## Cd5S2Se2Te (100) surface in Imm2, 8.6 Å film
DFT-PBEsol results
EA: 4.23 eV

## α-Al2O3 in R-3c, (0001) surface, 6.5 Å film
DFT-PBE results
remark: doubtful: it includes the strain energy of another functional's geometry
surface energy: 1.56 J/m2
measured: Al2O3 (R-3c): mean surface energy = 1 J/m² (from equilibrium with liquid nickel, sessile drop)